Calculated properties

Calculations on monoclinic ordered MoS0.5Te0.25Se1.25 [Pm, No. 6] with DFT (LDA) (remark: doubtful: it includes the strain energy of another functional's geometry) yield an enthalpy of mixing ΔH_mix from the Pmn21 end members Mo2STe3 and Mo2SSe3 of 8.508 meV atom⁻¹.